DFT results

Task: estimate the r2SCAN+rVV10 with HSE06 band edges result for Al on Li's site in LiAl(NH2)4 (P21/c) (remark: further charges may be stable).
Answer: number of unpaired electrons per defect of charge +2 0.00, number of unpaired electrons per defect of charge +1 1 and number of unpaired electrons per defect of charge 0 0.00

Task: estimate the r2SCAN with HSE06 band edges result for the point defect Al_Ti in TiSi2O6 (C2/c, monoclinic).
Answer: number of unpaired electrons per defect of charge +1 0.00, number of unpaired electrons per defect of charge 0 1 and number of unpaired electrons per defect of charge -1 0.00

Task: estimate the r2SCAN with HSE06 band edges result for the point defect P_S in Ag2GeS3 (Cmc21, orthorhombic) (site at 0 0.36 0.83, multiplicity 4, Wyckoff letter a) (remark: further charges may be stable).
Answer: number of unpaired electrons per defect of charge +1 0.00, number of unpaired electrons per defect of charge 0 1 and number of unpaired electrons per defect of charge -1 0.00

Q: What does r2SCAN with HSE06 band edges give for the point defect Li_Mg in ZnMg2S3 (Cc, monoclinic) (site at 0 0.08 0, multiplicity 4, Wyckoff letter a)?
A: The number of unpaired electrons per defect of charge +1 is 0.00, the number of unpaired electrons per defect of charge 0 is 1 and the number of unpaired electrons per defect of charge -1 is 0.00.

Q: What does r2SCAN with HSE06 band edges give for the point defect Si_N in cubic gallium nitride?
A: The number of unpaired electrons per defect of charge +3 is 0.00 and the number of unpaired electrons per defect of charge +1 is 2.

Task: estimate the r2SCAN+rVV10 with HSE06 band edges result for the point defect Vac_Ga in ordered Ga0.5Al0.5Sb (P-4m2, tetragonal).
Answer: number of unpaired electrons per defect of charge +1 0.00, number of unpaired electrons per defect of charge -1 0.00, number of unpaired electrons per defect of charge -2 1 and number of unpaired electrons per defect of charge -3 0.00

Q: What does r2SCAN with HSE06 band edges give for the point defect Vac_Y in orthorhombic TiY2O5 (Pnma, orthorhombic) (crystallographic site 4c, frac. coords. [0.14, 0.25, 0.56])?
A: The number of unpaired electrons per defect of charge -2 is 1 and the number of unpaired electrons per defect of charge -3 is 0.00.

Q: What does r2SCAN with HSE06 band edges give for C vacancy in ZnC2O4 (P21/c)?
A: The number of unpaired electrons per defect of charge +1 is 1, the number of unpaired electrons per defect of charge 0 is 0.00, the number of unpaired electrons per defect of charge -1 is 1 and the number of unpaired electrons per defect of charge -2 is 0.00.

Task: estimate the r2SCAN with HSE06 band edges result for Fe on Ge's site in BaGe4O9 (P321) (site 1a at 0 0 0) (remark: further charges may be stable).
Answer: number of unpaired electrons per defect of charge +1 3 and number of unpaired electrons per defect of charge -1 5

Task: estimate the r2SCAN with HSE06 band edges result for the point defect P_Si in barium disilicate (Pnma, orthorhombic).
Answer: number of unpaired electrons per defect of charge +1 0.00, number of unpaired electrons per defect of charge 0 1 and number of unpaired electrons per defect of charge -1 0.00

Q: What does r2SCAN with HSE06 band edges give for the point defect Cl_O in tribarium silicate (I4/mcm, tetragonal) (crystallographic site 4c, frac. coords. [0, 0, 0]) (remark: further charges may be stable)?
A: The number of unpaired electrons per defect of charge +1 is 0.00 and the number of unpaired electrons per defect of charge 0 is 1.

Task: estimate the r2SCAN with HSE06 band edges result for the point defect Li_i in lithium orthogermanate (Cmcm, orthorhombic).
Answer: number of unpaired electrons per defect of charge +1 0.00 and number of unpaired electrons per defect of charge 0 1